Computed values

| compound | functional | C33 [GPa] | C44 [GPa] | C66 [GPa] | measured |
|---|---|---|---|---|---|
| grossular (Al2Ca3Si3O12) | r2SCAN | 325 | 104 | 104 | C44 = 104.6 GPa (grossular, garnet, single crystal, 298 K, 99 mol% grossular) |